Calculations on YNi2Ge2 (I4/mmm) ((110) top surface, current along [1-11], single crystal with fully diffuse surfaces) with r2SCAN + a Boltzmann size-effect model (remark: not checked against measurements; its bulk resistivity comes from a calculation that missed its lab check) yield a 295 K resistivity of a square nanowire, 5 nm × 5 nm cross-section of 38.6 uOhm cm, a 295 K resistivity of a square nanowire, 10 nm × 10 nm cross-section of 28.2 uOhm cm and a 295 K resistivity of a square nanowire, 20 nm × 20 nm cross-section of 23.2 uOhm cm.
With r2SCAN + a Boltzmann size-effect model, we obtain for fluorite-type platinum dialuminide ((110)-oriented single crystal, current direction [1-10], completely diffuse boundary scattering at the surfaces) (remark: not checked against measurements; its bulk resistivity comes from a calculation that missed its lab check) a 295 K resistivity of a square nanowire, 5 nm × 5 nm cross-section of 23.7 uOhm cm, a 295 K resistivity of a square nanowire, 10 nm × 10 nm cross-section of 15.0 uOhm cm and a 295 K resistivity of a square nanowire, 20 nm × 20 nm cross-section of 10.7 uOhm cm.
Calculations on eta2-AlCu ((101)-oriented single crystal, current direction [010], completely diffuse boundary scattering at the surfaces) with r2SCAN + a Boltzmann size-effect model (remark: not checked against measurements; its bulk resistivity comes from a calculation that missed its lab check) yield a 295 K resistivity of a square nanowire, 5 nm × 5 nm cross-section of 25.5 uOhm cm, a 295 K resistivity of a square nanowire, 10 nm × 10 nm cross-section of 14.7 uOhm cm and a 295 K resistivity of a square nanowire, 20 nm × 20 nm cross-section of 9.21 uOhm cm.
Calculations on Sc2RuIn (P4/mmm) ((111) top surface, current in that plane and perpendicular to [1-10], single crystal with fully diffuse surfaces) with r2SCAN + a Boltzmann size-effect model (remark: not checked against measurements; its bulk resistivity comes from a calculation that missed its lab check) yield a 295 K resistivity of a square nanowire, 5 nm × 5 nm cross-section of 29.0 uOhm cm, a 295 K resistivity of a square nanowire, 10 nm × 10 nm cross-section of 19.4 uOhm cm and a 295 K resistivity of a square nanowire, 20 nm × 20 nm cross-section of 14.5 uOhm cm.
With r2SCAN + a Boltzmann size-effect model, we obtain for Os2LuSi2 (I4/mmm, #139) (single-crystalline, specularity parameter p = 0, average over crystal orientations) (remark: not checked against measurements; its bulk resistivity comes from a calculation that missed its lab check) a 295 K resistivity of a square nanowire, 5 nm × 5 nm cross-section of 43.8 uOhm cm, a 295 K resistivity of a square nanowire, 10 nm × 10 nm cross-section of 31.6 uOhm cm, a 295 K resistivity of a square nanowire, 20 nm × 20 nm cross-section of 25.5 uOhm cm and a 295 K resistivity of a square nanowire, 50 nm × 50 nm cross-section of 22.1 uOhm cm.
With r2SCAN + a Boltzmann size-effect model, we obtain for Ag5Ba (P6/mmm, #191) ((11-20)-oriented single crystal, current direction [0001], completely diffuse boundary scattering at the surfaces) (remark: not checked against measurements; its bulk resistivity comes from a calculation that missed its lab check) a 295 K resistivity of a square nanowire, 5 nm × 5 nm cross-section of 24.7 uOhm cm, a 295 K resistivity of a square nanowire, 10 nm × 10 nm cross-section of 18.2 uOhm cm and a 295 K resistivity of a square nanowire, 20 nm × 20 nm cross-section of 15.2 uOhm cm.
With r2SCAN + a Boltzmann size-effect model, we obtain for GaV2C (P63/mmc, #194) ((10-10)-oriented single crystal, current direction [-12-10], completely diffuse boundary scattering at the surfaces) (remark: not checked against measurements; its bulk resistivity comes from a calculation that missed its lab check) a 295 K resistivity of a square nanowire, 5 nm × 5 nm cross-section of 33.7 uOhm cm, a 295 K resistivity of a square nanowire, 10 nm × 10 nm cross-section of 25.3 uOhm cm and a 295 K resistivity of a square nanowire, 20 nm × 20 nm cross-section of 21.1 uOhm cm.
With r2SCAN + a Boltzmann size-effect model, we obtain for face-centered cubic elemental silver ((110)-oriented single crystal, current direction [1-10], completely diffuse boundary scattering at the surfaces) (remark: not checked against measurements) a 295 K resistivity of a square nanowire, 5 nm × 5 nm cross-section of 13.8 uOhm cm, a 295 K resistivity of a square nanowire, 10 nm × 10 nm cross-section of 8.16 uOhm cm and a 295 K resistivity of a square nanowire, 20 nm × 20 nm cross-section of 5.17 uOhm cm.
With r2SCAN + a Boltzmann size-effect model, we obtain for Ru2MgSc3 (P4/mmm, #123) ((001)-oriented single crystal, current direction [100], completely diffuse boundary scattering at the surfaces) (remark: not checked against measurements; its bulk resistivity comes from a calculation that missed its lab check) a 295 K resistivity of a square nanowire, 5 nm × 5 nm cross-section of 28.2 uOhm cm, a 295 K resistivity of a square nanowire, 10 nm × 10 nm cross-section of 20.5 uOhm cm and a 295 K resistivity of a square nanowire, 20 nm × 20 nm cross-section of 16.5 uOhm cm.
Calculations on TiAl2 (Cmmm, #65) (top-surface normal (100), J ∥ [001], single crystal, p = 0, b > a setting) with r2SCAN + a Boltzmann size-effect model (remark: not checked against measurements; its bulk resistivity comes from a calculation that missed its lab check) yield a 295 K resistivity of a square nanowire, 5 nm × 5 nm cross-section of 66.2 uOhm cm, a 295 K resistivity of a square nanowire, 10 nm × 10 nm cross-section of 44.6 uOhm cm and a 295 K resistivity of a square nanowire, 20 nm × 20 nm cross-section of 33.2 uOhm cm.
Calculations on TiRe (Pm-3m) (averaged over orientations, single crystal with fully diffuse surfaces) with r2SCAN + a Boltzmann size-effect model (remark: not checked against measurements; its bulk resistivity comes from a calculation that missed its lab check) yield a 295 K resistivity of a square nanowire, 5 nm × 5 nm cross-section of 19.0 uOhm cm, a 295 K resistivity of a square nanowire, 10 nm × 10 nm cross-section of 12.7 uOhm cm, a 295 K resistivity of a square nanowire, 20 nm × 20 nm cross-section of 9.55 uOhm cm and a 295 K resistivity of a square nanowire, 50 nm × 50 nm cross-section of 7.68 uOhm cm.
With r2SCAN + a Boltzmann size-effect model, we obtain for TaPd2 (Immm) ((101) top surface, current in that plane and perpendicular to [010], single crystal with fully diffuse surfaces) (remark: not checked against measurements; its bulk resistivity comes from a calculation that missed its lab check) a 295 K resistivity of a square nanowire, 5 nm × 5 nm cross-section of 76.1 uOhm cm, a 295 K resistivity of a square nanowire, 10 nm × 10 nm cross-section of 52.5 uOhm cm and a 295 K resistivity of a square nanowire, 20 nm × 20 nm cross-section of 40.1 uOhm cm.
Calculations on Mo3B2 (P4/mbm, #127) ((101)-oriented single crystal, current in the (101) plane at 90° to [010], completely diffuse boundary scattering at the surfaces) with r2SCAN + a Boltzmann size-effect model (remark: not checked against measurements; its bulk resistivity comes from a calculation that missed its lab check) yield a 295 K resistivity of a square nanowire, 5 nm × 5 nm cross-section of 37.0 uOhm cm, a 295 K resistivity of a square nanowire, 10 nm × 10 nm cross-section of 28.6 uOhm cm and a 295 K resistivity of a square nanowire, 20 nm × 20 nm cross-section of 24.5 uOhm cm.
With r2SCAN + a Boltzmann size-effect model, we obtain for C15 Mo2Zr (single-crystalline, specularity parameter p = 0, average over crystal orientations) (remark: not checked against measurements; its bulk resistivity comes from a calculation that missed its lab check) a 295 K resistivity of a square nanowire, 5 nm × 5 nm cross-section of 36.4 uOhm cm, a 295 K resistivity of a square nanowire, 10 nm × 10 nm cross-section of 24.5 uOhm cm, a 295 K resistivity of a square nanowire, 20 nm × 20 nm cross-section of 18.5 uOhm cm and a 295 K resistivity of a square nanowire, 50 nm × 50 nm cross-section of 15.0 uOhm cm.
Calculations on C40 tantalum disilicide (P6222, #180) ((10-10)-oriented single crystal, current direction [-12-10], completely diffuse boundary scattering at the surfaces) with r2SCAN + a Boltzmann size-effect model (remark: not checked against measurements; its bulk resistivity comes from a calculation that missed its lab check) yield a 295 K resistivity of a square nanowire, 5 nm × 5 nm cross-section of 64.7 uOhm cm, a 295 K resistivity of a square nanowire, 10 nm × 10 nm cross-section of 51.5 uOhm cm and a 295 K resistivity of a square nanowire, 20 nm × 20 nm cross-section of 44.4 uOhm cm.
Calculations on HfIr3 (Pm-3m) (averaged over orientations, single crystal with fully diffuse surfaces) with RPBE + a Boltzmann size-effect model (remark: not checked against measurements; its bulk resistivity comes from a calculation that missed its lab check) yield a 295 K resistivity of a square nanowire, 5 nm × 5 nm cross-section of 29.6 uOhm cm, a 295 K resistivity of a square nanowire, 10 nm × 10 nm cross-section of 21.1 uOhm cm, a 295 K resistivity of a square nanowire, 20 nm × 20 nm cross-section of 16.7 uOhm cm and a 295 K resistivity of a square nanowire, 50 nm × 50 nm cross-section of 14.1 uOhm cm.
Calculations on Mo2CoB2 (Immm) (averaged over orientations, single crystal with fully diffuse surfaces) with RPBE + a Boltzmann size-effect model (remark: not checked against measurements; its bulk resistivity comes from a calculation that missed its lab check) yield a 295 K resistivity of a square nanowire, 5 nm × 5 nm cross-section of 44.7 uOhm cm, a 295 K resistivity of a square nanowire, 10 nm × 10 nm cross-section of 33.0 uOhm cm, a 295 K resistivity of a square nanowire, 20 nm × 20 nm cross-section of 27.3 uOhm cm and a 295 K resistivity of a square nanowire, 50 nm × 50 nm cross-section of 24.1 uOhm cm.
Calculations on B2 nickel monoaluminide (single-crystalline, specularity parameter p = 0, average over crystal orientations) with r2SCAN + a Boltzmann size-effect model (remark: not checked against measurements; its bulk resistivity comes from a calculation that missed its lab check) yield a 295 K resistivity of a square nanowire, 5 nm × 5 nm cross-section of 21.0 uOhm cm, a 295 K resistivity of a square nanowire, 10 nm × 10 nm cross-section of 13.4 uOhm cm, a 295 K resistivity of a square nanowire, 20 nm × 20 nm cross-section of 9.48 uOhm cm and a 295 K resistivity of a square nanowire, 50 nm × 50 nm cross-section of 6.96 uOhm cm.
With r2SCAN + a Boltzmann size-effect model, we obtain for LuNi2Ge2 (I4/mmm) ((100) top surface, current in that plane and perpendicular to [010], single crystal with fully diffuse surfaces) (remark: not checked against measurements; its bulk resistivity comes from a calculation that missed its lab check) a 295 K resistivity of a square nanowire, 5 nm × 5 nm cross-section of 28.1 uOhm cm, a 295 K resistivity of a square nanowire, 10 nm × 10 nm cross-section of 21.9 uOhm cm and a 295 K resistivity of a square nanowire, 20 nm × 20 nm cross-section of 18.7 uOhm cm.
Calculations on RuScSi (Pnma, #62) ((011)-oriented single crystal, current direction [100], completely diffuse boundary scattering at the surfaces) with r2SCAN + a Boltzmann size-effect model (remark: not checked against measurements; its bulk resistivity comes from a calculation that missed its lab check) yield a 295 K resistivity of a square nanowire, 5 nm × 5 nm cross-section of 187 uOhm cm, a 295 K resistivity of a square nanowire, 10 nm × 10 nm cross-section of 158 uOhm cm and a 295 K resistivity of a square nanowire, 20 nm × 20 nm cross-section of 145 uOhm cm.
With r2SCAN + a Boltzmann size-effect model, we obtain for V3PN (Cmcm, #63) (single-crystalline, specularity parameter p = 0, average over crystal orientations) (remark: not checked against measurements; its bulk resistivity comes from a calculation that missed its lab check; the mean free path is too short for Boltzmann transport to be reliable) a 295 K resistivity of a square nanowire, 5 nm × 5 nm cross-section of 91.9 uOhm cm, a 295 K resistivity of a square nanowire, 10 nm × 10 nm cross-section of 79.2 uOhm cm, a 295 K resistivity of a square nanowire, 20 nm × 20 nm cross-section of 73.3 uOhm cm and a 295 K resistivity of a square nanowire, 50 nm × 50 nm cross-section of 69.9 uOhm cm.
Calculations on Fe2P-type palladium silicide ((10-10)-oriented single crystal, current in the (10-10) plane at 90° to [0001], completely diffuse boundary scattering at the surfaces) with r2SCAN + a Boltzmann size-effect model (remark: not checked against measurements; its bulk resistivity comes from a calculation that missed its lab check; the phonons aren't converged) yield a 295 K resistivity of a square nanowire, 5 nm × 5 nm cross-section of 71.3 uOhm cm, a 295 K resistivity of a square nanowire, 10 nm × 10 nm cross-section of 47.6 uOhm cm and a 295 K resistivity of a square nanowire, 20 nm × 20 nm cross-section of 35.6 uOhm cm.
Calculations on L12 Al3Lu (Pm-3m) ((111) top surface, current along [10-1], single crystal with fully diffuse surfaces) with r2SCAN + a Boltzmann size-effect model (remark: not checked against measurements; its bulk resistivity comes from a calculation that missed its lab check) yield a 295 K resistivity of a square nanowire, 5 nm × 5 nm cross-section of 28.1 uOhm cm, a 295 K resistivity of a square nanowire, 10 nm × 10 nm cross-section of 17.8 uOhm cm and a 295 K resistivity of a square nanowire, 20 nm × 20 nm cross-section of 12.4 uOhm cm.
Calculations on Pt2MgCa2 (Immm, #71) ((010)-oriented single crystal, current direction [100], completely diffuse boundary scattering at the surfaces) with r2SCAN + a Boltzmann size-effect model (remark: not checked against measurements; its bulk resistivity comes from a calculation that missed its lab check) yield a 295 K resistivity of a square nanowire, 5 nm × 5 nm cross-section of 29.0 uOhm cm, a 295 K resistivity of a square nanowire, 10 nm × 10 nm cross-section of 18.5 uOhm cm and a 295 K resistivity of a square nanowire, 20 nm × 20 nm cross-section of 13.1 uOhm cm.